Simulation summary

amorphous SiO2 with 4.1 OH per nm², C atom (in a molecule with no bond to the surface; bonded to 2 H and 2 C; 0.9 Å below the adsorbate-free surface's top heavy atom) of intact adsorbed HexSH, coverage 0.69 per nm²
functional: r2SCAN+rVV10
remark: one small patch, and a learned potential made the glass; the surface is metastable, as it has a lower form
shortest bond length C-H: 1.09 Å
longest bond length C-H: 1.10 Å
bond length C-C: 1.52 Å